Computed values

When an interstitial Pt atom in 4H-silicon carbide (M_tot = 1 μ_B at q = -1, M_tot = 0 μ_B at q = -2) is calculated with r²SCAN (remark: such values missed their lab check), the lattice relaxation energy in charge state -1, starting from the relaxed structure of charge state -2 is 0.50 eV, the S_HR in charge state -1, from the geometry of charge state -2 is 11, the effective mode energy in charge state -1, one-dimensional -1/-2 configuration coordinate is 40 meV, the lattice relaxation energy in charge state -2, starting from the relaxed structure of charge state -1 is 0.44 eV, the S_HR in charge state -2, from the geometry of charge state -1 is 9.2 and the effective mode energy in charge state -2, one-dimensional -1/-2 configuration coordinate is 41 meV. We ran HSE06 on an interstitial Na atom in quartz (silica) in P3221 (total spin moment of 1 μB in the 0 charge state and 0 μB in the -1 charge state, with a metastable structure in the 0 charge state) (remark: one charge is never the lowest (negative U); such values missed their lab check) and found that its lattice relaxation energy in charge state 0, starting from the relaxed structure of charge state -1 is 2.71 eV, its S_HR in charge state 0, from the geometry of charge state -1 is 110, its effective mode energy in charge state 0, one-dimensional 0/-1 configuration coordinate is 21 meV, its lattice relaxation energy in charge state -1, starting from the relaxed structure of charge state 0 is 2.37 eV, its S_HR in charge state -1, from the geometry of charge state 0 is 74 and its effective mode energy in charge state -1, one-dimensional 0/-1 configuration coordinate is 28 meV. When Se on O's site in α-Al2O3 in R-3c (net spin 1 μB at charge +5 and 0 μB at charge +4) is calculated with r²SCAN (remark: it has rearranged away from the named sites; an unsure charge correction; such values missed their lab check), the lattice relaxation energy in charge state +5, starting from the relaxed structure of charge state +4 is 1.18 eV, the S_HR in charge state +5, from the geometry of charge state +4 is 29, the effective mode energy in charge state +5, one-dimensional +5/+4 configuration coordinate is 32 meV, the lattice relaxation energy in charge state +4, starting from the relaxed structure of charge state +5 is 1.26 eV, the S_HR in charge state +4, from the geometry of charge state +5 is 25 and the effective mode energy in charge state +4, one-dimensional +5/+4 configuration coordinate is 41 meV. When interstitial C in beta-Si3N4 in P63/m (net spin 1 μB at charge -1 and 0 μB at charge -2, in a metastable form at charge -2) is calculated with HISS (remark: such values missed their lab check), the lattice relaxation energy in charge state -1, starting from the relaxed structure of charge state -2 is 1.80 eV and the lattice relaxation energy in charge state -2, starting from the relaxed structure of charge state -1 is 1.11 eV. When a defect pair of an Al atom occupying a Zn lattice site and a missing O atom in monoclinic IGZO (InGaZnO4) in P2/m (cation-ordered cell, O site with 3 In + 1 Zn neighbours and average bond length 2.12 Å, M = 0 μB at charge +3, M = 1 μB at charge +2) is calculated with HISS (remark: one charge is never the lowest (negative U); the pair isn't bound at some charges; such values missed their lab check), the lattice relaxation energy in charge state +3, starting from the relaxed structure of charge state +2 is 1.14 eV, the S_HR in charge state +3, from the geometry of charge state +2 is 43, the effective mode energy in charge state +3, one-dimensional +3/+2 configuration coordinate is 22 meV, the effective mode energy in charge state +2, one-dimensional +3/+2 configuration coordinate is 22 meV and the luminescence band width at 0 K for capture of a hole by the defect with charge +2 is 0.46 eV. We ran DD-r2SCAN on a Ru atom occupying a Hf lattice site in monoclinic hafnium oxide (M_tot = 1 μ_B at q = -1, M_tot = 0 μ_B at q = -2) (remark: such values missed their lab check) and found that its lattice relaxation energy in charge state -1, starting from the relaxed structure of charge state -2 is 0.97 eV, its S_HR in charge state -1, from the geometry of charge state -2 is 21, its effective mode energy in charge state -1, one-dimensional -1/-2 configuration coordinate is 40 meV, its lattice relaxation energy in charge state -2, starting from the relaxed structure of charge state -1 is 0.93 eV, its S_HR in charge state -2, from the geometry of charge state -1 is 21 and its effective mode energy in charge state -2, one-dimensional -1/-2 configuration coordinate is 37 meV. We ran DD-r2SCAN on a defect pair of a C substitutional and a Zn substitutional in diamond cubic silicon (M_tot = 2 μ_B at q = 0, M_tot = 1 μ_B at q = -1) (remark: the spin is unsure; such values missed their lab check) and found that its lattice relaxation energy in charge state 0, starting from the relaxed structure of charge state -1 is 0.12 eV, its S_HR in charge state 0, from the geometry of charge state -1 is 5.3, its effective mode energy in charge state 0, one-dimensional 0/-1 configuration coordinate is 23 meV, its lattice relaxation energy in charge state -1, starting from the relaxed structure of charge state 0 is 0.15 eV, its S_HR in charge state -1, from the geometry of charge state 0 is 5.8 and its effective mode energy in charge state -1, one-dimensional 0/-1 configuration coordinate is 26 meV. When a Cu atom occupying a Ga lattice site in wurtzite gallium nitride (M_tot = 2 μ_B at q = 0, M_tot = 1 μ_B at q = -1) is calculated with r²SCAN (remark: such values missed their lab check), the lattice relaxation energy in charge state 0, starting from the relaxed structure of charge state -1 is 0.35 eV, the S_HR in charge state 0, from the geometry of charge state -1 is 7.2, the effective mode energy in charge state 0, one-dimensional 0/-1 configuration coordinate is 36 meV, the lattice relaxation energy in charge state -1, starting from the relaxed structure of charge state 0 is 0.37 eV, the S_HR in charge state -1, from the geometry of charge state 0 is 7.5 and the effective mode energy in charge state -1, one-dimensional 0/-1 configuration coordinate is 38 meV. We ran HSE06 on an interstitial F atom in zinc-blende SiGe (alloy with ordered site occupancy, spin-only moment 0 μ_B at charge state +1, 1 μ_B at charge state 0) (remark: the same atoms are lower as another defect; one charge is never the lowest (negative U); such values missed their lab check) and found that its lattice relaxation energy in charge state +1, starting from the relaxed structure of charge state 0 is 0.31 eV, its S_HR in charge state +1, from the geometry of charge state 0 is 15, its effective mode energy in charge state +1, one-dimensional +1/0 configuration coordinate is 21 meV, its effective mode energy in charge state 0, one-dimensional +1/0 configuration coordinate is 16 meV and its luminescence band width at 0 K for capture of a hole by the defect with charge 0 is 0.17 eV. When a Hg substitutional in α-germanium (M_tot = 1 μ_B at q = -1, M_tot = 0 μ_B at q = -2) is calculated with HISS (remark: such values missed their lab check), the lattice relaxation energy in charge state -1, starting from the relaxed structure of charge state -2 is 0.07 eV, the S_HR in charge state -1, from the geometry of charge state -2 is 5.1, the effective mode energy in charge state -1, one-dimensional -1/-2 configuration coordinate is 13 meV, the lattice relaxation energy in charge state -2, starting from the relaxed structure of charge state -1 is 0.09 eV, the S_HR in charge state -2, from the geometry of charge state -1 is 6.3 and the effective mode energy in charge state -2, one-dimensional -1/-2 configuration coordinate is 15 meV. We ran r²SCAN on the vacancy in cubic diamond (carbon) (total spin moment of 0 μB in the 0 charge state and 1 μB in the -1 charge state, with a metastable structure in the -1 charge state) (remark: the spin is unsure; may be a broken-symmetry spin state; such values missed their lab check) and found that its lattice relaxation energy in charge state 0, starting from the relaxed structure of charge state -1 is 0.11 eV, its S_HR in charge state 0, from the geometry of charge state -1 is 1.3, its effective mode energy in charge state 0, one-dimensional 0/-1 configuration coordinate is 83 meV, its lattice relaxation energy in charge state -1, starting from the relaxed structure of charge state 0 is 0.10 eV, its S_HR in charge state -1, from the geometry of charge state 0 is 1.2 and its effective mode energy in charge state -1, one-dimensional 0/-1 configuration coordinate is 79 meV. When a defect pair of an Y atom occupying an Al lattice site and a missing Al atom in wurtzite aluminum nitride in P63mc (M_tot = 3 μ_B at q = 0, M_tot = 2 μ_B at q = -1) is calculated with DD-r2SCAN (remark: the spin is unsure; such values missed their lab check), the lattice relaxation energy in charge state 0, starting from the relaxed structure of charge state -1 is 0.63 eV, the S_HR in charge state 0, from the geometry of charge state -1 is 10, the effective mode energy in charge state 0, one-dimensional 0/-1 configuration coordinate is 50 meV, the lattice relaxation energy in charge state -1, starting from the relaxed structure of charge state 0 is 0.61 eV, the S_HR in charge state -1, from the geometry of charge state 0 is 9.9 and the effective mode energy in charge state -1, one-dimensional 0/-1 configuration coordinate is 51 meV. When a Hg atom occupying a Zr lattice site in monoclinic zirconia in P21/c (total spin moment of 0 μB in the 0 charge state and 1 μB in the -1 charge state, with a metastable structure in the -1 charge state) is calculated with r²SCAN (remark: one charge is never the lowest (negative U); such values missed their lab check), the lattice relaxation energy in charge state -1, starting from the relaxed structure of charge state 0 is 3.86 eV. When a C atom occupying an O lattice site in β-gallium oxide in C2/m (at the O site with 3 Ga neighbors (average distance 1.91 Å), spin moment 0 μB in the +2 charge state and 1 μB in the +1 charge state, with the +1 charge state in a metastable structure) is calculated with r²SCAN (remark: one charge is never the lowest (negative U); such values missed their lab check), the lattice relaxation energy in charge state +2, starting from the relaxed structure of charge state +1 is 1.29 eV, the S_HR in charge state +2, from the geometry of charge state +1 is 33, the effective mode energy in charge state +2, one-dimensional +2/+1 configuration coordinate is 34 meV, the lattice relaxation energy in charge state +1, starting from the relaxed structure of charge state +2 is 1.20 eV, the S_HR in charge state +1, from the geometry of charge state +2 is 33 and the effective mode energy in charge state +1, one-dimensional +2/+1 configuration coordinate is 31 meV. We ran r²SCAN on a missing N atom in sinoite (disilicon dinitride oxide) (M_tot = 0 μ_B at q = +3, M_tot = 1 μ_B at q = +2) (remark: the same atoms are lower as another defect; one charge is never the lowest (negative U); such values missed their lab check) and found that its lattice relaxation energy in charge state +2, starting from the relaxed structure of charge state +3 is 2.88 eV.